formula, symmetry, method, remark, result
MgS4Sb2, Pnma, r2SCAN+rVV10, -, magnetic moment 0.00 μB/atom
(1 0 0)-oriented HfO4W surface, P21/c, r²SCAN, -, E_vac − E_F 4.29 eV
(0 3 1)-oriented Hf3Zn11 surface, Immm, r²SCAN, -, surface energy per unit area 1.55 J m-2
Au5SrTi3, Cmcm, r²SCAN, -, "max. atomic moment 0.94 Bohr magnetons; magnetization 0.00 T; magnitude of the spin polarisation P at the Fermi energy 0.00 %; lowest energy among non-FM spin configurations, referenced to FM -7 meV per magnetic atom"
CRuW2, P-6m2, r²SCAN, -, formation energy per atom -0.01 eV atom⁻¹
N6Sc5Y, C2/m, r²SCAN, -, formation energy per atom -2.10 eV atom⁻¹
Cu3O6V, P-1, r²SCAN, -, max. atomic moment 0.85 Bohr magnetons; magnetization 0.00 T
B2BeO4, Pc, HSE, -, calculated min. direct gap 10.48 eV
MgN2V, P21/c, r2SCAN+rVV10, the magnetic order is undecided, magnetic moment 0.25 μB/atom
BeCN2, Cc, r²SCAN, -, D_calc 2.80 g/cm3; energy relative to the most stable decomposition products 104 meV atom⁻¹; cohesion energy 5.74 eV atom⁻¹
Cu3Se5W, P63/mmc, r2SCAN+rVV10, -, formation energy per atom -0.05 eV atom⁻¹
O25P12, Pmn21, r2SCAN+rVV10, -, calculated VBM–CBM gap 5.33 eV
Cu2SrTe2, P-3m1, r2SCAN+rVV10, -, formation energy per atom -0.75 eV atom⁻¹
Y3WN5, P3121, r²SCAN, -, magnetic moment 0.00 μB/atom
LiHo3S4, Pm-3m, r²SCAN, -, shear modulus 57.9 GPa; modulus of elasticity 144 GPa
AlCo6Ta6, R-3m, r²SCAN, -, D_calc 13.67 g/cm3; energy relative to the most stable decomposition products 73 meV atom⁻¹; cohesion energy 6.35 eV atom⁻¹; DOS at the Fermi level 0.76 per eV per atom
Cr5Ge, P42/mmc, r²SCAN, -, magnetic moment 0.00 μB/atom
In4SnTe3, I4/mcm, r2SCAN+rVV10, -, shear modulus 18 GPa; modulus of elasticity 47 GPa
Mg2O4S2, I41/amd, r2SCAN+rVV10, -, calculated min. direct gap 3.59 eV
MgV2O3, P-3m1, r2SCAN+U, -, calculated min. direct gap 2.56 eV
Be8C3MgN2, P-3m1, r²SCAN, -, D_calc 2.70 g/cm3; energy relative to the most stable decomposition products 9 meV atom⁻¹; cohesion energy 5.22 eV atom⁻¹
BaCaSi, Pnma, SCAN, -, average volume per atom 32.8 Å³/atom
BiIO4Y4, Cmmm, r²SCAN, -, magnetic moment 0.00 μB/atom
AlHf3N5, C2/m, "PET-MAD, harmonic, on a structure that the potential relaxed and DFT didn't", -, "lowest Γ-point optical phonon frequency from a machine-learned potential (negative if imaginary) 63 1/cm; maximum phonon frequency at Γ from a machine-learned interatomic potential (no NAC) 843 1/cm; lowest cell-doubling zone-boundary phonon frequency (MLIP, imaginary modes shown as negative) 37 1/cm; largest imaginary phonon frequency from a machine-learning potential (given as negative, 0 if none) 0 1/cm; highest phonon frequency from a machine-learned interatomic potential 848 1/cm; first moment of the normalised phonon DOS from a machine-learned potential 395 1/cm"